First-principles data

With DFT (r2SCAN), we obtain for Al2O3: the α-Al2O3(0001) surface with 2 Cl and 2 H added, structure 41ea66 an energy from the start of -2.17 eV.
With PBEsol, we obtain for Si: silicon with 1 B added and 3 Si removed, structure 5f175b an energy from the start of -1.65 eV.
Calculations on HfO2: monoclinic HfO2 with 1 F and 2 H added, and 1 O removed, in charge state +1, structure fad108 with PBEsol yield an energy from the start of -0.32 eV.
Calculations on GaN: GaN with 3 Be and 2 H added, and 3 Ga removed, in charge state −1, structure f7a833 with DFT (r2SCAN) yield an energy from the start of -1.57 eV.
Calculations on SiO2: α-quartz with 1 N and 2 H added, and 1 O removed, structure 2ded11 with PBEsol yield an energy from the start of -0.83 eV.
With DFT (r2SCAN), we obtain for SiC: 4H-SiC with 2 C and 1 O added, and 1 Si removed, structure 9005e8 an energy from the start of -5.52 eV.
With PBEsol, we obtain for Cu: the Cu(100) surface with 1 Cu and 2 Si added, structure 58377d an energy from the start of 0.06 eV.
Calculations on ZrO2: monoclinic ZrO2 with 1 Cl, 1 Nb and 1 O added, and 1 Zr removed, structure 04bbca with PBEsol yield an energy from the start of 0.67 eV.
With PBEsol, we obtain for MoTe2: monolayer MoTe2 with 1 N, 1 O and 1 H added, and 1 Mo removed, structure 1a2d4e an energy from the start of 0.52 eV.